Simulation summary

PET-OMat-S (machine-learned potential) gives CuBS2 (space group P21) a K_0 of 60 GPa.

EV93 gives neutral Hf_{Ba} in cubic barium hafnium iron oxide Ba2HfFeO6 (space group Fm-3m) (supercell size: 30 atoms) (remark: doubtful) a density of states N(E) averaged over approximately E_F ± 0.4 eV of 0.120 states/eV per atom, a degree of spin polarisation around E_F of 17.40 %, a net μ_spin per cell of 3.995 Bohr magnetons and a largest local spin magnetic moment μ_spin of 3.992 Bohr magnetons.

HSE06 predicts that neutral V_{N} in tetragonal titanium chromium nitride TiCrN (space group P4/nmm) (supercell size: 24 atoms) has a density of states N(E) averaged over approximately E_F ± 0.4 eV of 0.396 states/eV per atom.

TM gives neutral V_{S} (next to 1 Pb and 5 Sn) in tetragonal lead tin sulfide PbSn4S5 (space group I4) (30-atom supercell, referenced to the pure elements) (remark: doubtful: it includes the strain energy of another functional's geometry) a defect formation energy of 1.8 eV.

r2SCAN+rVV10 gives the (110) surface of tetragonal V-W-Cr compound VW3Cr4 (space group P4/mmm) (thickness t = 10.5 Å) a density of states N(E) averaged over approximately E_F ± 0.2 eV of 0.799 states/eV per atom.

PET-OMAD-S (machine-learned potential) predicts that tetragonal Au-Ag compound Au3Ag2 (space group P4/m) has a K_0 of 137 GPa.

r²SCAN gives the (010) surface of orthorhombic Sc-Ru-Co compound Sc3Ru2Co (space group Cmmm) (thickness t = 13.3 Å) a work function φ of 4.2 eV.

DSH predicts that monoclinic indium gallium aluminum arsenide In4Ga3AlAs8 (space group Pm) has a calculated max. energy gap near E_F of 0.978 eV and a calculated HOMO-LUMO gap of 0.978 eV.